Computed values

| Compound | Space group | System | Functional | Ionization potential (IP) [eV] |
|---|---|---|---|---|
| SnSrS₂ | No. 11 | (100) face, slab thickness = 8.4 Å | HISS | 5.0 |
| Zr2N2O | C2/m | (010) surface, 4.3 Å film | r2SCAN+D3(BJ)-ATM | 4.9 |